Computed values

monoclinic HfO2(010) between TiN(001) electrodes with 3.7 more O per nm², N atom (bonded to 5 Ti at 2.04 to 2.11 Å; 2.2 Å from the defect's centre; 4.2 Å into the electrode from the electrode's other outer plane) at a Ti vacancy (4.2 Å into the electrode from the electrode's outer plane) in a stack
functional: r2SCAN ΔSCF
remark: atoms' shifts narrowly missed their lab check; one small model of the interface
core-level N 1s binding energy (from the Fermi level, calibrated to one measured line): 396.59 eV
core-level N 1s binding-energy shift (relative to the mean line inside the electrode without the defect): -0.57 eV

Ti(0001) (clean surface), N atom (in NH2; bonded to 2 H, and to 3 Ti of the surface) of the adsorbed product of the step NH3 → NH2* + H* (NH3 dissociates at a bond to H), at a coverage of 0.84/nm²
functional: RPBE ΔSCF on r2SCAN+rVV10 geometries
remark: its lab check passed, but had no case like this; the product may have lower forms
core-level N 1s binding energy (from the Fermi level, calibrated to one measured line): 398.45 eV

bare Pd(111), N atom (bonded to 2 C, and to Pd of the surface) of intact adsorbed pyridine, coverage 0.95 per nm²
functional: PBEsol ΔSCF on r2SCAN+rVV10 geometries
remark: its lab check passed, but had no case like this
core-level N 1s binding energy (from the Fermi level, calibrated to one measured line): 397.97 eV

bare β-Si3N4 (10-10) surface, surface N atom (bonded to 3 Si; 2.0 Å below the adsorbate-free surface's top heavy atom; one of 3 alike) beside intact adsorbed EtOH, at a coverage of 0.76/nm²
functional: PBEsol ΔSCF on r2SCAN+rVV10 geometries
remark: its lab check passed, but had no case like this; a bond of the surface opens
core-level N 1s binding energy (from the vacuum level of the adsorbate-free surface, calibrated to one measured line): 403.37 eV
core-level N 1s binding-energy shift (relative to the substrate's own line): -0.29 eV

(101) face of alpha-cristobalite SiO2 carrying 4.9 hydroxyls per square nanometre as single silanols, N atom (in a molecule with no bond to the surface; bonded to H, N and C; accepting an H bond from O) of intact adsorbed tBuNHNH2, at a coverage of 0.61/nm²
functional: PBEsol ΔSCF on r2SCAN+rVV10 geometries
remark: its lab check passed, but had no case like this
core-level N 1s binding energy (from the vacuum level of the adsorbate-free surface, calibrated to one measured line): 406.15 eV

a-HfO2 on a-InGa3Zn2O8, added N atom (bonded to 3 Hf at 2.01 to 2.09 Å; 1.0 Å into the amorphous HfO2 from the interface) at an O vacancy with added N (charge -1; 1.0 Å into the amorphous HfO2 from the interface) in a stack
functional: PBEsol ΔSCF on HSE06 geometries
remark: atoms' shifts narrowly missed their lab check; one small model of the interface
core-level N 1s binding energy (on a scale that puts the mean O 1s line of the amorphous HfO2 at 531 eV, calibrated to one measured line of each element): 396.19 eV

bare cubic TaN(100), distorted, N atom (bonded to 2 C and Zr, and to Ta of the surface; N-C 1.47 Å, N-Zr 2.40 Å, N-surface Ta 2.31 Å; one of 2 alike) of intact adsorbed ZrCp(NMe2)3, coverage 0.65 per nm²
functional: r2SCAN ΔSCF on r2SCAN+rVV10 geometries
remark: its lab check passed, but had no case like this; the thin slab distorts; the surface is metastable, as it has a lower form; the slab is probably too thin, so it may be 0.4 eV off
core-level N 1s binding energy (from the Fermi level, calibrated to one measured line): 399.10 eV
core-level N 1s binding-energy shift (relative to the substrate's own line): 0.68 eV
initial-state part of the N 1s shift (relative to the substrate's own line): -0.40 eV
final-state (screening) part of the N 1s shift (relative to the substrate's own line): 1.08 eV

bare, unpassivated (10-10) GaN, N atom (bonded to 2 H and N, and to Ga of the surface; donating an H bond to N; one of 2 alike) of intact adsorbed N2H4, at a coverage of 1.01/nm²
functional: r2SCAN ΔSCF on r2SCAN+rVV10 geometries
remark: its lab check passed, but had no case like this
core-level N 1s binding energy (from the vacuum level of the adsorbate-free surface, calibrated to one measured line): 406.44 eV
core-level N 1s binding-energy shift (relative to the substrate's own line): 4.65 eV
initial-state part of the N 1s shift (relative to the substrate's own line): 3.21 eV
final-state (screening) part of the N 1s shift (relative to the substrate's own line): 1.44 eV